Simulation summary

Rb2TlGaBr4 (space group P2/m) / r²SCAN+rVV10 shifted to the HSE06 gap / RI (589 nm, ⊥ bc plane) 1.94 / refractive index for 589 nm light polarised parallel to the b-axis 1.96 / refractive index n in the crystallographic c direction at λ = 589 nm 1.96
Cs4Ni3F10 (space group Cmce) / r²SCAN+U shifted to the HSE06 gap / RI at 589 nm (along a) 1.55 / refractive index for 589 nm light polarised parallel to the b-axis 1.56 / refractive index n in the crystallographic c direction at λ = 589 nm 1.55
K2NiF4-type cesium tetrachlorocadmate (space group I4/mmm) / r²SCAN+rVV10 shifted to the HSE06 gap / refractive index at 589 nm (E ⊥ c) 1.72 / refractive index n in the crystallographic c direction at λ = 589 nm 1.73
CH8BLiN2O (space group C2/c) / r²SCAN+rVV10 shifted to the HSE06 gap / n(589 nm) at 55° from c 1.50 / refractive index for 589 nm light polarised parallel to the b-axis 1.60 / 589 nm refractive index along an indicatrix axis inclined at 26° to a 1.63